First-principles data

## a-SiO<sub>2</sub> (4.1 OH/nm²), reaction O-H* + RuO4 → O-RuO3(OH)* at a full inhibitor layer of benzotriazole (bound by benzotriazole + OH* → C6H4N3* + H2O; 2.1 per nm²), less one molecule per cell,, A = 1.45 nm² per cell
HSE06-D3(BJ)//r²SCAN+rVV10 results
remark: not checked against measurements; one patch of a glass that a learned potential made; the reference layer relaxed to a lower form; the slab has a lower form
apparent barrier (transition state vs. separated reactants): 1.04 eV
E<sub>a</sub> from the adsorbed state: 1.58 eV
change in transition-state energy due to the inhibitor (inhibited − uninhibited, most favorable site on each): 0.24 eV
reaction energy before product desorption, relative to the separated reactants: 0.80 eV

## bare (0001) face of ruthenium, reaction [C6H17N2Si]* + HfCp2Cl2 → Cl* + [C6H17N2Si]Hf(C5H5)2Cl* (HfCp2Cl2 = dichlorobis(cyclopentadienyl)hafnium) at a full inhibitor layer of bis(dimethylamino)dimethylsilane (bound by SiMe2(NMe2)2 → SiC6H17N2* + ½ H2; 1.9 per nm²), A = 1.57 nm² per cell
r²SCAN+rVV10 results
remark: not checked against measurements; from a constrained structure, not a true saddle; the true top may be higher
apparent barrier (transition state vs. separated reactants): 1.41 eV
E<sub>a</sub> from the adsorbed state: 2.06 eV